Within SCAN, O4SiSn (Cmmm) is found to have an orientationally averaged effective hole mass (harmonic average) of 1.396 m_e.
Within r2SCAN+rVV10, InO7ScSi2 (C2) (biaxial ε_∥ = -2%, (010) plane) is found to have an orientationally averaged effective hole mass (harmonic average) of 2.277 m_e.
GaIn6P7 (R3m) (biaxial ε_∥ = -0.8%, (0001) plane) was studied in r2SCAN meta-GGA, where its orientationally averaged effective hole mass (harmonic average) equals 0.193 m_e.
Within DFT (PBEsol), low clinoenstatite magnesium metasilicate (remark: doubtful) is found to have an orientationally averaged effective hole mass (harmonic average) of 5.764 m_e.
SiO2 (P6222) (-3.6% uniaxial strain along [1-100]) was studied in GLLB-SC (remark: doubtful), where its orientationally averaged effective hole mass (harmonic average) equals 3.166 m_e.
potassium hexabromoselenate(IV) (Fm-3m) (biaxial ε_∥ = +1%, (001) plane) was studied in DFT (PBEsol) (remark: doubtful), where its orientationally averaged effective hole mass (harmonic average) equals 0.955 m_e.
Br2F2PbSn (P4mm) was studied in DFT (PBE), where its orientationally averaged effective hole mass (harmonic average) equals 1.387 m_e.
Within DFT-LDA, Al2LaO6Y (R32) is found to have an orientationally averaged effective hole mass (harmonic average) of 0.968 m_e.
Within vdW-DF-C09, hafnium germanate (P-4m2) (remark: doubtful) is found to have an orientationally averaged effective hole mass (harmonic average) of 1.591 m_e.
LiNaNb2Se6 (R3) was studied in DFT (PBE), where its orientationally averaged effective hole mass (harmonic average) equals 0.672 m_e.
Within DFT (PBEsol), Rh2O3(II)-type diindium trioxide (-3.6% strain along the [001] axis, no transverse cell relaxation) is found to have an orientationally averaged effective hole mass (harmonic average) of 2.097 m_e, a ΔE vs. the undeformed cell of 15.17 meV/atom and a stress along the uniaxial loading direction (positive for tension) of -10.68 GPa.
AlIn3O6 (R3) was studied in DFT (PBEsol) (remark: doubtful), where its orientationally averaged effective hole mass (harmonic average) equals 2.604 m_e.
Within DFT (PBE), strontium metagermanate (R32) (at 15 GPa) (remark: doubtful) is found to have an orientationally averaged effective hole mass (harmonic average) of 2.061 m_e.
AlO4ScZn (R3m) (biaxial ε_∥ = -1.5%, (0001) plane) was studied in DFT-LDA (remark: doubtful), where its orientationally averaged effective hole mass (harmonic average) equals 1.764 m_e.
Within GLLB-SC, GeI3Tl (R3m) (+1.6% strain along the [0001] axis, no transverse cell relaxation) is found to have an orientationally averaged effective hole mass (harmonic average) of 0.250 m_e.
mercury monobromide (I4/mmm) (strained +2.25% in shear between [110] and [001]) was studied in rev-vdW-DF2, where its orientationally averaged effective hole mass (harmonic average) equals 0.700 m_e, its ΔE vs. the undeformed cell equals 0.397 meV/atom and its σ_shear equals 0.184 GPa.